{"compound": "Hf₂ZrIrCu₂Al₃", "space_group": "Amm2, no. 38", "system": "193Ir Mössbauer spectrum", "method": "r²SCAN", "quadrupole splitting (QS) at the Ir site [mm/s]": -2.15, "electric field gradient (EFG) Vzz at iridium nuclei [×10²¹ V/m²]": -13.9, "EFG asymmetry parameter η at the Ir site": 0.06}
{"compound": "Mg6IrIn2", "space_group": "P-62m", "system": "193Ir Mössbauer spectrum", "method": "r²SCAN", "quadrupole splitting (QS) at the Ir site [mm/s]": 0.64, "electric field gradient (EFG) Vzz at iridium nuclei [×10²¹ V/m²]": 4.16, "EFG asymmetry parameter η at the Ir site": 0.00}
{"compound": "Sr₃PaTi₂O₉", "space_group": "P3̄m1, no. 164", "method": "HSE06", "calculated direct band gap [eV]": 0.55}
{"compound": "CdSiAsP", "space_group": "I212121", "method": "r²SCAN", "As a-axis RMS displacement at 298 K [Å]": 0.088, "u_rms(As) along b at 298 K [Å]": 0.089, "298 K rms displacement ⟨u_c²⟩^(1/2) of arsenic atoms [Å]": 0.093, "P a-axis RMS displacement at 298 K [Å]": 0.088, "u_rms(P) along b at 298 K [Å]": 0.087, "298 K rms displacement ⟨u_c²⟩^(1/2) of phosphorus atoms [Å]": 0.094}